## Ag₄Zr₄Si₅Ge₃ (#121)
SOGGA results
remark: doubtful: it includes the strain energy of another functional's geometry
formation energy per atom: -0.50 eV atom⁻¹

## PtPdTi₂ (#12)
GGA-PBEsol results
formation energy per atom: -0.77 eV atom⁻¹

## Pt₂NbSe₃Te₃ (#8)
r²SCAN+rVV10 results
formation energy per atom: -0.43 eV atom⁻¹

## Sn₂Pb₅Cd₃Se₄Te₆ (#5)
GGA-PBEsol results
formation energy per atom: -0.36 eV atom⁻¹

## Ga₂PtHf₂ (#12)
HSE results
remark: doubtful: it includes the strain energy of another functional's geometry
formation energy per atom: -0.82 eV atom⁻¹

## Sn₂GeSi₃C₂ (#6)
GGA-PBEsol results
formation energy per atom: 0.56 eV atom⁻¹

## SrNa2SeS (C2/m)
r²SCAN results
formation energy per atom: -1.71 eV atom⁻¹

## Zn₉Zr₂Y (#166)
MACE-MPA-0 (machine-learned potential) results
formation energy per atom: -0.31 eV atom⁻¹

## LaCN2Cl (P21/m)
AM05 results
formation energy per atom: -1.40 eV atom⁻¹

## PbCdRb₂ (#63)
LDA results
remark: doubtful: it includes the strain energy of another functional's geometry
formation energy per atom: -0.17 eV atom⁻¹

## Zn₄Cd₂S₂TeSe₃ (#5)
PET-OMat-S (machine-learned potential) results
formation energy per atom: -0.49 eV atom⁻¹

## In2Al2AsSb3 (P3m1)
r²SCAN results
formation energy per atom: -0.28 eV atom⁻¹

## Bi₄Hf₅ (#87)
BEEF-vdW results
remark: doubtful: it includes the strain energy of another functional's geometry
formation energy per atom: -0.09 eV atom⁻¹

## IrBaGe (#198)
vdW-DF results
remark: doubtful: it includes the strain energy of another functional's geometry
formation energy per atom: -0.62 eV atom⁻¹

## V₂Mg₃O₈ (#64)
N12 results
formation energy per atom: -2.53 eV atom⁻¹

## Sc2Fe3Al (P63/mmc)
PET-OMat-S (machine-learned potential) results
formation energy per atom: -0.35 eV atom⁻¹

## In₂CoSc₃ (#123)
HSE results
remark: doubtful: it includes the strain energy of another functional's geometry
formation energy per atom: -0.58 eV atom⁻¹

## ZnHg₂MgSe₄ (#121)
LDA results
formation energy per atom: -0.56 eV atom⁻¹

## InCdSbS (#160)
PBEsol+D3(BJ) results
remark: doubtful: it includes the strain energy of another functional's geometry
formation energy per atom: -0.26 eV atom⁻¹

## PbSnO₃ (#148)
rev-vdW-DF2 results
remark: doubtful: it includes the strain energy of another functional's geometry
formation energy per atom: -1.59 eV atom⁻¹

## Pt4Cu3 (I4/mmm)
GGA-PBEsol results
formation energy per atom: -0.08 eV atom⁻¹

## Zn₂SrK₂Se₄ (#12)
SevenNet-0+D3(BJ) (machine-learned potential) results
formation energy per atom: -1.22 eV atom⁻¹

## Ni₅PtCoFe₃ (#6)
MACE-MPA-0 (machine-learned potential) results
formation energy per atom: -0.05 eV atom⁻¹

## In₃Hg₂Ag₃Te₂Se₆ (#1)
GGA-PBEsol results
formation energy per atom: -0.29 eV atom⁻¹